First-principles data

According to PBEsol+D3(BJ), monoclinic LaSbP2(010) in Cm, No. 8 (d_slab = 7.9 Å) has an electron affinity of 4.41 eV.
At the r²SCAN level, a sheet of monoclinic Zr3S2Se3Te in Cm, No. 8 (number of layers: 1) shows an electron affinity of 5.09 eV.
According to r2SCAN+D3(BJ), a sheet of monoclinic InGaSe3 in P21/m, No. 11 (3 layers thick) (remark: doubtful) has an electron affinity of 4.17 eV.
At the HSE06+D3 level, a sheet of monoclinic AlB3N2P2 in Cm, No. 8 (2 layers thick) (remark: doubtful) shows an electron affinity of 3.45 eV.
According to HSE06, a sheet of rhombohedral ScAlCl6 in R3, No. 146 (2 layers thick) has an electron affinity of 3.59 eV.
At the HISS level, rhombohedral ZnInPS(11-20) in R3m, No. 160 (d_slab = 12.0 Å) shows an electron affinity of 3.57 eV.
According to HSE06, the (100) surface of Cs2PtF4Cl2 in I4/mmm (3.5 Å film) has an electron affinity of 3.59 eV.
At the PBEsol+D3 level, rhombohedral CdZn3Te4(11-20) in R3m, No. 160 (d_slab = 4.4 Å) shows an electron affinity of 2.96 eV.